{"formula": "Ni4 Pd1(101)", "sg": "I4/mmm, no. 139", "case": "10.1 Å film", "xc": "HISS", "remark": "doubtful: the cells may be in different spin or electronic states, so their differences needn't come from the stated change", "net magnetic moment μ [μB/atom]": 0.79}
{"formula": "Co1 Ga1 Ge1(100)", "sg": "P4/nmm, no. 129", "case": "7.8 Å film", "xc": "DFT (PBEsol)", "net magnetic moment μ [μB/atom]": 0.00}